DFT results

ordered GeS0.25Se0.75 in Pm, no. 6 (-1% (001) biaxial strain) was studied in rev-vdW-DF2, where its maximum distance from Ge to its first-shell neighbors equals 2.601 Å and its relative change in the (001) interplanar spacing equals 0.358 %.
HfGeZr2O8 in P1 (+1.5% uniaxial strain along [100]) was studied in DFT-PBE, where its maximum distance from Ge to its first-shell neighbors equals 1.930 Å and its mean transverse strain ε_trans equals -0.357 %.
Pt3PdGe2Si2 in Pm, no. 6 (+3% (001) biaxial strain) was studied in DFT-PBEsol, where its maximum distance from Ge to its first-shell neighbors equals 3.061 Å and its relative change in the (001) interplanar spacing equals -3.075 %.
Within DFT-PBEsol, PtNiGeSi in Pm, no. 6 (+3% (100) biaxial strain) is found to have a maximum distance from Ge to its first-shell neighbors of 2.927 Å and a relative change in the (100) interplanar spacing of -2.671 %.
α-GeS (uniaxial [001] strain of +2%) was studied in rev-vdW-DF2, where its maximum distance from Ge to its first-shell neighbors equals 2.466 Å and its mean transverse strain ε_trans equals -0.501 %.
Within DFT-PBEsol, ordered PtGe0.125Si0.875 in Pm, no. 6 (uniaxial [001] strain of -2%) is found to have a maximum distance from Ge to its first-shell neighbors of 2.886 Å and a mean transverse strain ε_trans of 0.666 %.
Within DFT-PBEsol, SnGeSi4 in P-1, no. 2 (uniaxial [010] strain of -1.5%) is found to have a maximum distance from Ge to its first-shell neighbors of 2.631 Å and a mean transverse strain ε_trans of 0.344 %.
Y4Al4Ge3Si in Amm2 was studied in DFT-PBEsol, where its maximum distance from Ge to its first-shell neighbors equals 3.048 Å.
ordered Sn0.1Si0.4Ge0.5 in Cm, no. 8 (uniaxial [001] strain of +0.8%) was studied in DFT-PBEsol, where its maximum distance from Ge to its first-shell neighbors equals 2.635 Å and its mean transverse strain ε_trans equals -0.138 %.
GeSi3O8 in Cmmm (+1% biaxial strain in the (001) plane) was studied in DFT-PBEsol, where its maximum distance from Ge to its first-shell neighbors equals 1.920 Å and its relative change in the (001) interplanar spacing equals -0.531 %.
Within DFT-PBE, ordered Ge0.25Si0.75 in Fmm2, no. 42 (+1% (100) biaxial strain) is found to have a maximum distance from Ge to its first-shell neighbors of 2.473 Å and a relative change in the (100) interplanar spacing of -0.422 %.
ordered Ge0.5Si0.5O2 in C2221, no. 20 (uniaxial [001] strain of +1%) was studied in DFT-PBEsol, where its maximum distance from Ge to its first-shell neighbors equals 1.761 Å and its mean transverse strain ε_trans equals -0.075 %.
Within DFT-PBEsol, CoNi3Ge2Si2 in Pm, no. 6 (+1.2% (001) biaxial strain) is found to have a maximum distance from Ge to its first-shell neighbors of 2.796 Å and a relative change in the (001) interplanar spacing of -1.181 %.
Within DFT-PBEsol, Ge3Si3N8 in Pm (+1.5% biaxial strain in the (001) plane) is found to have a maximum distance from Ge to its first-shell neighbors of 1.868 Å and a relative change in the (001) interplanar spacing of -1.162 %.
Within DFT-PBEsol, ordered Sn0.25Ge0.75S in Pm, no. 6 (uniaxial [100] strain of +0.5%) is found to have a maximum distance from Ge to its first-shell neighbors of 3.025 Å and a mean transverse strain ε_trans of -0.121 %.
ordered PdSi0.25Ge0.75 in Pm, no. 6 (under 10 GPa pressure) was studied in DFT-r2SCAN, where its maximum distance from Ge to its first-shell neighbors equals 2.815 Å and its (V − V_0)/V_0 equals -5.845 %.
Within DFT-PBEsol, PdNiGe2 in P21/m, no. 11 (+1.5% (010) biaxial strain) is found to have a maximum distance from Ge to its first-shell neighbors of 2.770 Å and a relative change in the (010) interplanar spacing of -2.240 %.
Within DFT-PBE, ordered Ge0.5Si1.5C3 in Cm, no. 8 (+1% (001) biaxial strain) is found to have a maximum distance from Ge to its first-shell neighbors of 2.430 Å and a relative change in the (001) interplanar spacing of -0.604 %.
GeSi2O6 in C2, no. 5 (+0.8% (100) biaxial strain) was studied in DFT-PBEsol, where its maximum distance from Ge to its first-shell neighbors equals 1.744 Å and its relative change in the (100) interplanar spacing equals -0.420 %.
ordered Ni2Ge0.5Si0.5 in Pmn21, no. 31 (uniaxial [010] strain of +1%) was studied in DFT-PBEsol, where its maximum distance from Ge to its first-shell neighbors equals 2.725 Å and its mean transverse strain ε_trans equals -0.315 %.
Within rev-vdW-DF2, ZnGeO2 in Cmc21, no. 36 (under 1.5 GPa pressure) is found to have a maximum distance from Ge to its first-shell neighbors of 1.892 Å and a (V − V_0)/V_0 of -1.591 %.
ordered PtGe0.5Si0.5 in Pmc21, no. 26 (-1% (001) biaxial strain) was studied in DFT-PBEsol, where its maximum distance from Ge to its first-shell neighbors equals 2.944 Å and its relative change in the (001) interplanar spacing equals 1.103 %.
IrNiGeSi in Pm, no. 6 (-0.75% (001) biaxial strain) was studied in DFT-PBEsol, where its maximum distance from Ge to its first-shell neighbors equals 2.774 Å and its relative change in the (001) interplanar spacing equals 0.821 %.
Within DFT-PBEsol, Pd5NiGe3 in Amm2 (+1.2% uniaxial strain along [010]) is found to have a maximum distance from Ge to its first-shell neighbors of 2.771 Å and a mean transverse strain ε_trans of -0.491 %.